With r2SCAN+rVV10, we obtain for C8H20N2O2S in C2/c a ⟨V_Bader⟩(C) of 8.5 Å^3, a ⟨V_Bader⟩(H) of 6.7 Å^3, a ⟨V_Bader⟩(O) of 18.7 Å^3, a ⟨V_Bader⟩(N) of 13.7 Å^3 and a ⟨V_Bader⟩(S) of 4.3 Å^3. Calculations on FeCo3Ga2 in P-3m1 with r2SCAN yield a ⟨V_Bader⟩(Fe) of 10.6 Å^3, a ⟨V_Bader⟩(Co) of 11.9 Å^3 and a ⟨V_Bader⟩(Ga) of 11.6 Å^3. Calculations on NbNi4Al5 in P4/mmm with r2SCAN yield a ⟨V_Bader⟩(Nb) of 18.2 Å^3, a ⟨V_Bader⟩(Ni) of 18.1 Å^3 and a ⟨V_Bader⟩(Al) of 7.3 Å^3. With r2SCAN, we obtain for Rb2Cr2O7 in C2/c a ⟨V_Bader⟩(Rb) of 25.8 Å^3, a ⟨V_Bader⟩(Cr) of 7.4 Å^3 and a ⟨V_Bader⟩(O) of 18.3 Å^3. Calculations on KPbInCl6 in P-31c with r2SCAN+rVV10 yield a ⟨V_Bader⟩(K) of 21.7 Å^3, a ⟨V_Bader⟩(Pb) of 24.8 Å^3, a ⟨V_Bader⟩(In) of 13.6 Å^3 and a ⟨V_Bader⟩(Cl) of 34.7 Å^3. With r2SCAN+rVV10, we obtain for Rb3LaDy2Te6 in C2/m a ⟨V_Bader⟩(Rb) of 29.8 Å^3, a ⟨V_Bader⟩(La) of 23.6 Å^3, a ⟨V_Bader⟩(Dy) of 18.2 Å^3 and a ⟨V_Bader⟩(Te) of 50.8 Å^3. With r2SCAN, we obtain for Ti4CuGe3 in I4/mcm a ⟨V_Bader⟩(Ti) of 11.5 Å^3, a ⟨V_Bader⟩(Cu) of 13.5 Å^3 and a ⟨V_Bader⟩(Ge) of 20.9 Å^3. Calculations on Mg4Ag5Zn in P4/mmm with r2SCAN yield a ⟨V_Bader⟩(Mg) of 6.2 Å^3, a ⟨V_Bader⟩(Ag) of 27.1 Å^3 and a ⟨V_Bader⟩(Zn) of 14.3 Å^3. With r2SCAN, we obtain for Zn3MnCr8Se16 in R3m a ⟨V_Bader⟩(Zn) of 15.1 Å^3, a ⟨V_Bader⟩(Mn) of 15.1 Å^3, a ⟨V_Bader⟩(Cr) of 10.7 Å^3 and a ⟨V_Bader⟩(Se) of 27.8 Å^3. Calculations on Sr2Al2Ge2P in C2/m with r2SCAN yield a ⟨V_Bader⟩(Sr) of 20.1 Å^3, a ⟨V_Bader⟩(Al) of 9.2 Å^3, a ⟨V_Bader⟩(Ge) of 38.9 Å^3 and a ⟨V_Bader⟩(P) of 33.7 Å^3. Calculations on La2SiAs in Cmcm with r2SCAN+rVV10 yield a ⟨V_Bader⟩(La) of 24.4 Å^3, a ⟨V_Bader⟩(Si) of 28.7 Å^3 and a ⟨V_Bader⟩(As) of 34.8 Å^3. Calculations on ordered Ba0.5Sr0.5Ag in Amm2 with r2SCAN yield a ⟨V_Bader⟩(Ba) of 32.7 Å^3, a ⟨V_Bader⟩(Sr) of 24.9 Å^3 and a ⟨V_Bader⟩(Ag) of 39.4 Å^3. With r2SCAN+rVV10, we obtain for Na4SrBr6 in Cmcm a ⟨V_Bader⟩(Na) of 9.4 Å^3, a ⟨V_Bader⟩(Sr) of 19.7 Å^3 and a ⟨V_Bader⟩(Br) of 40.6 Å^3. With r2SCAN, we obtain for Ni5ZnGa2 in I4/mmm a ⟨V_Bader⟩(Ni) of 11.5 Å^3, a ⟨V_Bader⟩(Zn) of 10.9 Å^3 and a ⟨V_Bader⟩(Ga) of 11.4 Å^3. Calculations on CsPb2HgBr8 in P-1 with r2SCAN+rVV10 yield a ⟨V_Bader⟩(Cs) of 37.5 Å^3, a ⟨V_Bader⟩(Pb) of 25.6 Å^3, a ⟨V_Bader⟩(Hg) of 21.9 Å^3 and a ⟨V_Bader⟩(Br) of 35.8 Å^3. Calculations on PrAuAl in Pnma with r2SCAN yield a ⟨V_Bader⟩(Pr) of 21.3 Å^3, a ⟨V_Bader⟩(Au) of 33.0 Å^3 and a ⟨V_Bader⟩(Al) of 13.4 Å^3. Calculations on Sc2ZrPt3 in Cmmm with r2SCAN yield a ⟨V_Bader⟩(Sc) of 10.2 Å^3, a ⟨V_Bader⟩(Zr) of 12.9 Å^3 and a ⟨V_Bader⟩(Pt) of 25.1 Å^3. Calculations on K3Pd3As2 in R-3m with r2SCAN+rVV10 yield a ⟨V_Bader⟩(K) of 20.4 Å^3, a ⟨V_Bader⟩(Pd) of 22.9 Å^3 and a ⟨V_Bader⟩(As) of 31.5 Å^3. With r2SCAN+rVV10, we obtain for Sn4OSe3 in Pmn21 a ⟨V_Bader⟩(Sn) of 25.5 Å^3, a ⟨V_Bader⟩(O) of 15.1 Å^3 and a ⟨V_Bader⟩(Se) of 33.6 Å^3. Calculations on KTiHF6 in P1 with r2SCAN yield a ⟨V_Bader⟩(K) of 19.5 Å^3, a ⟨V_Bader⟩(Ti) of 6.7 Å^3, a ⟨V_Bader⟩(H) of 0.9 Å^3 and a ⟨V_Bader⟩(F) of 16.0 Å^3. Calculations on TaCoPd in Cmcm with r2SCAN yield a ⟨V_Bader⟩(Ta) of 13.6 Å^3, a ⟨V_Bader⟩(Co) of 13.2 Å^3 and a ⟨V_Bader⟩(Pd) of 16.1 Å^3. With r2SCAN, we obtain for Ti3Ni2Pd2Sb4 in Pm a ⟨V_Bader⟩(Ti) of 11.4 Å^3, a ⟨V_Bader⟩(Ni) of 13.8 Å^3, a ⟨V_Bader⟩(Pd) of 19.8 Å^3 and a ⟨V_Bader⟩(Sb) of 25.2 Å^3. Calculations on TiNb2Pd in P4mm with r2SCAN yield a ⟨V_Bader⟩(Ti) of 11.4 Å^3, a ⟨V_Bader⟩(Nb) of 17.5 Å^3 and a ⟨V_Bader⟩(Pd) of 21.1 Å^3. Calculations on RbK3Na2Cl6 in C2/m with r2SCAN+rVV10 yield a ⟨V_Bader⟩(Rb) of 26.2 Å^3, a ⟨V_Bader⟩(K) of 21.1 Å^3, a ⟨V_Bader⟩(Na) of 10.1 Å^3 and a ⟨V_Bader⟩(Cl) of 38.2 Å^3. With r2SCAN+U, we obtain for Sr2BiNiO6 in P21/c a ⟨V_Bader⟩(Sr) of 15.8 Å^3, a ⟨V_Bader⟩(Bi) of 12.2 Å^3, a ⟨V_Bader⟩(Ni) of 7.8 Å^3 and a ⟨V_Bader⟩(O) of 13.0 Å^3. With r2SCAN, we obtain for Ni5Zn2GaB2 in P4/mbm a ⟨V_Bader⟩(Ni) of 11.1 Å^3, a ⟨V_Bader⟩(Zn) of 10.9 Å^3, a ⟨V_Bader⟩(Ga) of 12.3 Å^3 and a ⟨V_Bader⟩(B) of 7.4 Å^3. Calculations on MgMnB4 in Pbam with r2SCAN yield a ⟨V_Bader⟩(Mg) of 5.0 Å^3, a ⟨V_Bader⟩(Mn) of 9.2 Å^3 and a ⟨V_Bader⟩(B) of 9.5 Å^3. Calculations on ThCu4Si3 in P4/mmm with r2SCAN yield a ⟨V_Bader⟩(Th) of 21.1 Å^3, a ⟨V_Bader⟩(Cu) of 13.6 Å^3 and a ⟨V_Bader⟩(Si) of 16.1 Å^3. With r2SCAN, we obtain for Ca3PuN4 in C2/m a ⟨V_Bader⟩(Ca) of 12.1 Å^3, a ⟨V_Bader⟩(Pu) of 16.0 Å^3 and a ⟨V_Bader⟩(N) of 16.1 Å^3. Calculations on AgWAsO6 in P-31c with r2SCAN yield a ⟨V_Bader⟩(Ag) of 18.5 Å^3, a ⟨V_Bader⟩(W) of 8.9 Å^3, a ⟨V_Bader⟩(As) of 6.0 Å^3 and a ⟨V_Bader⟩(O) of 13.3 Å^3. Calculations on Na3Tl3MnCl8 in R-3m with r2SCAN+U+rVV10 yield a ⟨V_Bader⟩(Na) of 9.2 Å^3, a ⟨V_Bader⟩(Tl) of 31.1 Å^3, a ⟨V_Bader⟩(Mn) of 11.6 Å^3 and a ⟨V_Bader⟩(Cl) of 32.3 Å^3. With r2SCAN, we obtain for Sr2CrNpS6 in P21/c a ⟨V_Bader⟩(Sr) of 18.7 Å^3, a ⟨V_Bader⟩(Cr) of 9.8 Å^3, a ⟨V_Bader⟩(Np) of 17.9 Å^3 and a ⟨V_Bader⟩(S) of 27.4 Å^3.